Computed values

Calculations on the (010) surface of Pb3Zn2S2Te3 (space group Cm) (4.1 Å film) with HISS+SOC yield a calculated band gap of 1.88 eV. Calculations on a slab model of the (100) surface of HfNb$_{2}$Si$_{2}$ (slab thickness of about 10 Å, indexed in the ordered cell, Nb atoms nearest the surface replaced with Zr) with DFT (PBEsol) yield a calculated band gap of 0.00 eV. Calculations on the TiW$_{4}$(1 1 0) surface (space group I4/m) (slab thickness = 14.9 Å) with hybrid DFT (HSE06) yield a density of states within about 0.2 eV of the Fermi level of 0.616 states/eV per atom. With r2SCAN+rVV10, we obtain for the neutral tellurium vacancy ($\mathrm{V_{Te}}$) in FePTe (space group P2$_{1}$/c) (cell size N$_{atoms}$ = 36) a calculated widest gap near the Fermi level of 0.442 eV and a calculated gap between filled and empty levels of 0.442 eV. With DFT (r2SCAN), we obtain for iridium at the gallium position ($\mathrm{Ir_{Ga}}$) in InGaO$_{3}$ II (site fraction 1/6) a substitution energy of 6.01 eV. Calculations on a slab model of the (110) surface of ZrTiCoPd (approximately 8 Å thick, indexed in the unit cell of the ordered structure) with SCAN+rVV10 yield a calculated band gap of 0.00 eV. With WC, we obtain for BaSrSn$_{2}$F$_{12}$ (space group R$\bar{3}$m) (remark: doubtful: it includes the strain energy of another functional's geometry) an energy of mixing from BaSnF6 and SrSnF6 in the R-3m structure of -1.654 meV/atom. With DFT (r2SCAN), we obtain for the scandium(III) telluride(0 0 1) surface (space group Fddd) (slab thickness = 18.2 Å) a calculated smallest direct gap of 0.665 eV.